With LAK on r2SCAN geometries, we obtain for an O atom (bonded to 2 In, 1 Ga and 1 Zn; 3.13 Å from the defect) at interstitial H (charge -1; as a hydroxyl; nearest metals Ga at 2.3 Å, Ga at 2.4 Å, Zn at 2.4 Å, In at 2.6 Å and Zn at 2.7 Å) in amorphous form of InGaZnO4 (remark: such values missed their lab check; a learned potential made the glass; it may ionize in a larger cell; metals trap two of the electrons, and in HSE06 such forms are almost never as stable as charge +1; includes a lasting rearrangement of the glass) a quadrupole coupling C_Q of ¹⁷O of -2.76 MHz.